Simulation summary

According to r²SCAN, monoclinic Bi2Rh2La [P2_1/m] has an electrons per atom (filled shells, La 5d) of 2.0, a band centre from the Fermi level (filled shells, La 5d) of -2.36 eV, an electrons per atom (filled shells, La 4f) of 0.2, a band centre from the Fermi level (filled shells, La 4f) of -1.60 eV, an electrons per atom (filled shells, Rh 4d) of 8.5 and a band centre from the Fermi level (filled shells, Rh 4d) of -2.31 eV.
At the r²SCAN level, BaSr3O4 [Cmmm] shows an elastic constant (C44) of 47.4 GPa, an elastic constant (C55) of 58.4 GPa and an elastic constant (C66) of 48.4 GPa.
At the r²SCAN level, orthorhombic Bi2SrF11 [Ibam] shows a states at the Fermi level per eV per atom of its element (Sr 4d) of 0.066, a states at the Fermi level per eV per atom of its element (Bi 6s) of 0.54, a states at the Fermi level per eV per atom of its element (Bi 6p) of 0.045 and a states at the Fermi level per eV per atom of its element (F 2p) of 0.17.
At the HSE level, Cs4AuI2Cl [P2/m] shows a calculated least direct gap of 4.00 eV, a calculated band gap with spin-orbit coupling of 3.87 eV and a calculated least direct gap with spin-orbit coupling of 3.91 eV.